DFT (PBEsol) run on Co at the Σ7 (321)[-111] symmetric tilt grain boundary in fcc Ir, one solute atom per 0.83 nm² (remark: the same calculation in r2SCAN missed its lab check) finished: segregation energy at the preferred site with respect to the substitutional position in bulk Ir (negative = exothermic) = -0.03 eV